c-Si, B_i center, charge state +1 / DFT (r2SCAN) / distance from B to Si (the nearest Si) 2.02 Å / stretching force constant between B and Si (the nearest Si) 8.4 eV/Å² / distance from B to Si (the 2nd nearest Si) 2.09 Å / stretching force constant between B and Si (the 2nd nearest Si) 6.1 eV/Å² / distance from B to Si (the 3rd to 5th nearest Si) 2.25 Å / stretching force constant between B and Si (the 3rd to 5th nearest Si) 2.2 eV/Å²